Computed values

When C12H12N4O2S in P-1 is calculated with r2SCAN+rVV10, the number of electrons in occupied 2p states per C atom is 2.8, the barycentre of the filled part of the C 2p band referenced to the valence band edge E_v is -4.82 eV, the number of electrons in occupied 1s states per H atom is 0.7, the barycentre of the filled part of the H 1s band referenced to the valence band edge E_v is -5.40 eV, the number of electrons in occupied 2p states per O atom is 4.4 and the barycentre of the filled part of the O 2p band referenced to the valence band edge E_v is -3.47 eV.

When IrPd2Al8 in C2/m is calculated with r2SCAN, the elastic constant C11 is 228 GPa, the elastic constant C12 is 71.4 GPa, the elastic constant C13 is 85.6 GPa, the elastic constant C22 is 216 GPa, the elastic constant C23 is 115 GPa and the elastic constant C33 is 178 GPa.

When ordered Ti2In0.5Ga2.5 in P4/m is calculated with r2SCAN, the minimum Ti–Ga interatomic distance is 2.62 angstrom, the Ga–Ga nearest-neighbor distance is 2.66 angstrom and the minimum In–Ga interatomic distance is 2.80 angstrom.

We ran r2SCAN on CaAuZn in Pnma and found that its interband ε_2 at 3 eV is 6.7 and its interband ε_2 at 5 eV is 5.2.

When PbHClF2 in P2_1/m is calculated with HSE06, the computed energy band gap is 5.21 eV.

When Ca3Mg2Al9 in Immm is calculated with r2SCAN, the σ_abs/V for a small spherical nanoparticle in water at λ = 400–700 nm is 9.6 μm²/μm³ and the σ_abs/V for a small spherical nanoparticle in water at λ = 700–1350 nm is 4.6 μm²/μm³.

We ran r2SCAN on Y3Mg4Au4 in Immm and found that its G is 18.6 GPa, its E is 51.3 GPa, its Poisson's ratio σ is 0.38, its density is 7.81 g/cc, its bulk modulus (K) is 72.1 GPa and its elastic anisotropy (universal index) is 2.3.

We ran r2SCAN+U on Fe5P6TeO24 in P1 and found that its V_zz at the Te nucleus is -4.72 ×10²¹ V/m² and its quadrupole asymmetry parameter for tellurium is 0.24.